Calculated properties

* SnS-type SiGeSeTe monolayer with Si and Te on top and Ge and Se on the bottom, diagonally displaced polar state, full cell relaxation: r2SCAN (remark: not checked against measurements; the gap closes away from the polar form, so it's sensitive to the k-mesh) energy relative to the polar form 61.82 meV per 4-atom cell
* Janus monolayer SnSiS₂ of SnS type with Si–S in the top sublayer and Sn–S in the bottom sublayer, polar distortion along zigzag, clamped to the polar-phase lattice constants: r2SCAN (remark: not checked against measurements; the gap closes away from the polar form, so it's sensitive to the k-mesh) energy relative to the polar form 995.50 meV per 4-atom cell
* monolayer SiS in the SnS structure, diagonally displaced polar state, full cell relaxation: r2SCAN (remark: not checked against measurements; the gap closes away from the polar form, so it's sensitive to the k-mesh; the gap closes, so it's sensitive to the k-mesh) energy relative to the polar form 449.85 meV per 4-atom cell